First-principles data

chlorinated alpha-Al$_2$O$_3$ (0001) with 5.1 terminal Cl per nm² plus 5.1 bridging OH per nm², C atom (in C6H18N3Zr; bonded to 3 H and N; one of 6 alike) of the adsorbed product of the step O-H* + Zr(NMe2)4 → O-Zr(NMe2)3* + HNMe2, adsorbed at an areal density of 0.73/nm²
functional: HSE06 ΔSCF on r2SCAN+rVV10 geometries
remark: its lab check passed, but had no case like this; the product may have lower forms
C 1s BE (vs. E$_{vac}$ of the adsorbate-free surface, one-point calibration to experiment): 292.43 eV